compound; space group; system; functional; true stress in shear at 21% strain [GPa]; true stress in shear at 24.5% strain [GPa]; true stress in shear at 28% strain [GPa]; true stress in shear at 31.5% strain [GPa]; true stress in shear at 35% strain [GPa]; true stress in shear at 36.8% strain [GPa]
Si; Fd-3m, #227; ordered alloy with Se on 1 of 16 Si sites, F-43m Si15Se cell, zero net charge, (111)[11-2] shear deformation with all other strains free to relax; r2SCAN; 5.20; 5.92; 6.62; 7.21; 7.44; 7.33